First-principles data

[r2SCAN] Ru2Ag2O7 (C2/m, #12): bulk modulus = 69 GPa